Calculated properties

Interstitial F in Nb2N (P-31m) (under 1 bar of F2, if no compound forms) was studied in RPBE on rescaled r2SCAN geometries (remark: not checked against measurements), where its log10 of the solubility in F atoms per host atom (100 °C) equals -5.0, its log10 of the solubility in F atoms per host atom (400 °C) equals -4.9 and its log10 of the solubility in F atoms per host atom (800 °C) equals -4.7.

Within r²SCAN, an interfacial As dangling bond backed by three Ga, with H added, in HfO2/GaAs(110) (1.1 Å into the GaAs from interface 2, lower (110) face of GaAs against HfO2) (remark: one site in one model; a lower structure may be missing; not checked against measurements) is found to have a binding energy (positive if bound) relative to interstitial H 6.4 Å into the GaAs (Fermi level at the VBM of GaAs) of 1.59 eV, a binding energy (positive if bound) relative to interstitial H 6.4 Å into the GaAs (Fermi level at mid-gap of GaAs) of 1.59 eV and a binding energy (positive if bound) relative to interstitial H 6.4 Å into the GaAs (Fermi level at the CBM of GaAs) of 0.96 eV.